{"formula": "180° domain wall on the (11-20) plane in wurtzite GaN", "case": "a-plane (armchair) inversion domain boundary, -3% basal-plane biaxial strain", "xc": "DFT (PBEsol)", "remark": "not checked against measurements", "domain-wall energy [mJ/m²]": 444.7, "domain-wall motion barrier per unit wall area [mJ/m²]": 391.4, "polarization change across the domain wall [μC/cm²]": 293.4}
{"formula": "180° domain wall on the (21-30) plane in wurtzite AlN", "case": "kinked IDB*, kink spacing 2½ cells, migrating by kink motion, +1% biaxial strain perpendicular to the polar axis", "xc": "r2SCAN+rVV10", "remark": "not checked against measurements", "domain-wall energy [mJ/m²]": 277.8, "domain-wall motion barrier per unit wall area [mJ/m²]": 180.9, "E_c for barrierless motion of the whole domain wall (0 K) [MV/cm]": 25, "polarization change across the domain wall [μC/cm²]": 260.3}